Calculated properties

r2SCAN+rVV10 gives the reaction B-N + H2O → B-OH + H-N of one molecule with one B-N bond in amorphous SiBCN containing 8 atomic percent hydrogen (modeled as Si$_{28}$B$_{24}$N$_{54}$C$_{8}$H$_{10}$) (at one 1.45 Å bond picked for a low transition state, with the attacked B bonded to 3 N, and the leaving N to 1 H and 2 B at angles of 104° and 118° to the bond, in the product) (remark: the glass is a bond-switching model; the attacked bond doesn't fully break) a q$_{Bader}$(attacked B) of 2.32 e, a QTAIM charge of the leaving N atom of -1.73 e, an AIM charge on the oxygen atom from the reactant molecule of -1.40 e and a partial charge (Bader) on the transferred H of 0.45 e.